Calculated properties

bare C54-TiSi2(001), Cl atom (bonded to Ti of the surface) of reacted WCl5 (split into Cl4W (on Si and Ti) and Cl (on Ti)), coverage 0.64 per nm² by RPBE ΔSCF on r²SCAN+rVV10 geometries (remark: its lab check passed, but had no case like this; the thin slab distorts; the surface is metastable, as it has a lower form; other products may be lower) => Cl 2p3/2 binding energy (referenced to the Fermi level, calibrated to one measured line) 198.09 eV
TiN(111) with a complete NH monolayer at the would-be N positions, B atom (bonded to 3 F, and to N of the surface) of intact adsorbed BF3, adsorbed at an areal density of 1.08/nm² by r²SCAN ΔSCF on r²SCAN+rVV10 geometries (remark: not checked against measurements; an idealized termination) => shift in B 1s core ionisation energy (binding energy plus adsorbate-free surface work function) relative to boron attached to 3 F in BF₃ gas -7.19 eV, initial-state B 1s binding energy shift (vs. B bound to 3 F in gaseous BF₃, work function of the adsorbate-free surface added) -3.61 eV, final-state (FS) term of the B 1s CLS (ref. B bound to 3 F in BF₃ gas, adsorbate-free surface WF added) -3.58 eV
the aqueous cleavage of the Si-Ge bond of SiH3-GeH3 (a cluster model of SiGe) by NH2O⁻, 3 further explicit waters, etchant at 1 mol/L, associative path by ωB97M-V/SMD//B3LYP-D4 (remark: this method missed its lab check; no saddle was found, so a constrained structure stands in for it) => Gibbs free energy change ΔG on going from the separated reactants to the second TS (Si–Ge scission) at 25 °C 9.5 kJ/mol
missing Si atom close to the Al₂O₃/Si(001) heterointerface, 3.0 Å into the Si from interface 2, the lower (001) face of Si against Al2O3, at a site bonded to 4 Si, Fermi level at the VBM of Si, against Si by r2SCAN (remark: one site in one model; a nearby site is lower; a lower state of another sort isn't counted; not checked against measurements) => E_form(q = +1) 4.24 eV
dissociation of adsorbed Ti(CH₃)Cl₃ into Ti(CH₃)Cl₂* and Cl* on Al-terminated Al₃Ti(110) bearing 7.1 CH₃ per nm², surface cell area 1.4 nm² by RPBE//rev-vdW-DF2 (remark: an adsorbed state may be short-lived; the layer has a lower arrangement that the search missed; the surface itself rearranges; the layer rearranges into a higher form than its reference, and a lower one may exist; the search may have missed a lower arrangement of the layer; the layer is metastable; a lower path may have been missed; only an estimate, as no saddle converged; the reactant is unbound in this method, so this means little) => activation barrier relative to the adsorbed reactant 3.13 eV
amorphous Ga-Zn-O with Ga:Zn = 5:1, O atom (bonded to 3 Ga; 2.76 Å from the defect) (the lower in shift of 2 such) at an O vacancy holding one H (charge -1; as H on metal; the missing O was bonded to 3 Ga; nearest metals Ga at 1.6 Å, Ga at 2.1 Å, Ga at 2.2 Å, Zn at 3.2 Å and Ga at 3.6 Å) by r2SCAN (remark: not checked against measurements; a learned potential made the glass; metals trap two of the electrons; without the cell's charged background, about 0.2 eV higher per unit of positive charge; with the core hole its sign may differ) => O 1s BE shift (initial state only) vs. mean O BE of the defect-free film 0.23 eV, initial-state O 1s core-level shift (CLS) from the same atom's binding energy in the pristine structure -0.17 eV
zinc-blende SiGe (space group F-43m), Os on Si's site, an ordered alloy, charge 0, atom: Ge with 1 Os at 2.38 Å and 3 Si at 2.41 to 2.42 Å, 2.4 Å from the defect by r²SCAN ΔSCF (remark: such values missed their lab check; metastable, as the same atoms form a lower defect; one k-point can split like atoms by about 0.3 eV) => Ge 2p XPS chemical shift relative to the defect-free host -0.28 eV, initial-state component of the germanium 2p XPS chemical shift, referenced to the defect-free host -0.24 eV, screening contribution to the Ge 2p binding-energy shift with respect to the pristine crystal -0.04 eV
beta-Ga2O3 (space group C2/m), Hf on Ga's site next to a vacancy of Ga, on the Ga site with 4 O neighbours at a mean 1.84 Å and the Ga site with 4 O neighbours at a mean 1.84 Å, net spin 1 μB at charge -1 and 0 μB at charge -2, in a metastable form at charge -2 by HSE06 + one-dimensional multiphonon theory (remark: it has rearranged away from the named sites; one charge is never the lowest (negative U); the carrier changes its orbital on the way; the host also self-traps holes; from an extrapolated curve; other routes probably dominate; such values missed their lab check badly, and real capture can be far faster) => direct multiphonon-emission cross section for valence-band hole capture at 300 K, q = -2 4e-15 cm², direct multiphonon-emission cross section for valence-band hole capture at 150 K, q = -2 2.9e-15 cm², direct multiphonon-emission cross section for valence-band hole capture at 450 K, q = -2 6.6e-15 cm², hole capture coefficient Cp at 300 K by direct multiphonon capture, initial charge state -2 2.4e-08 cm³/s, Ea of the hole-capture cross-section σp(T) around 300 K (initial charge state q = -2) 0.03 eV
decomposition of adsorbed CHNH₂ to adsorbed NH₂ and adsorbed CH on Al/Ru-terminated RuAl(110) by optB88-vdW//rev-vdW-DF2 (remark: the same calculation in rev-vdW-DF2 missed its lab check) => activation barrier relative to the adsorbed reactant 0.41 eV
(101) surface of α-cristobalite SiO₂ with 4.9 Q³ silanols per nm², reaction O-BEt2* + NH3 → O-BEt(NH2)* + C2H6 (co-reactant's ligand exchange; following O-H* + BEt3 → O-BEt2* + C2H6; the grafted B is bonded to one O of the surface), 1.63 nm² supercell by transition-state theory on rev-vdW-DF2//r²SCAN+rVV10 (remark: r2SCAN+rVV10 missed its lab check on barriers) => log10(k/s⁻¹) from the adsorbed state at 300 °C 0.5, log10(k/s⁻¹) from the adsorbed state at 400 °C 2.2
bare 4H-SiC(112̄0), surface Si atom (bonded to 3 C, and to Cl of the adsorbate; 0.2 Å below the adsorbate-free surface's top heavy atom; one of 2 alike) beside reacted BCl3 (split into BCl2 (on C and Si) and Cl (on Si)), adsorbed at an areal density of 0.93/nm² by r²SCAN on r²SCAN+rVV10 geometries (remark: other products may be lower) => ground-state Bader charge of Si 2.74 e, final-state partial charge on Si from Bader analysis, including the charge of the core hole 1.92 e, max–min spread in initial-state Si 2p3/2 chemical shifts among like atoms 0.14 eV
c-boron nitride, Siᵢ, q = +2 by HSE06 (remark: from a small supercell, whose images affect the defect strongly) => smallest eigenvalue of the on-site force-constant matrix of Si 42.1 eV/Å², on-site force constant of Si along the intermediate principal axis 46.9 eV/Å², maximum principal value of the onsite force-constant tensor Φii of the silicon atom 50.4 eV/Å²